crystal	system	theory	remark	result
cubic diamond (carbon)	vanadium substitutional, charge state +1, V relaxed off-center	PBEsol	from a small supercell, whose images affect the defect strongly	interatomic distance from V to each of its 3 nearest C among the neighbours of V and of its original site 1.75 Å; V–C stretching force constant for the 3 nearest C atoms among the neighbors of V and of its initial site 32.1 eV/Å²; V–C distance (4th nearest C among the neighbors of V and of its original site) 2.08 Å; radial force constant for the 4th shortest V–C contact (counting C atoms neighbouring V or its unrelaxed site) 8.3 eV/Å²
Si(100)-(2×1) with coadsorbed NH<sub>2</sub> and H (one pair per dimer, all NH<sub>2</sub> along one edge of the dimer row)	band of the rock of NH2 bonded to Si (3 modes per cell) at the reacting site before the step N-H* + SiMe3(NMe2) → N-SiMe3* + HNMe2, in-plane cell area of 1.2 nm²	r2SCAN+rVV10	-	harmonic frequency ω of the band's lowest-frequency mode 850 cm^-1; highest harmonic frequency in the band 864 cm^-1